Simulation summary

TaRe [Cmmm] by MACE-MPA-0 (machine-learned potential) -> average volume per atom 16.3 Å³/atom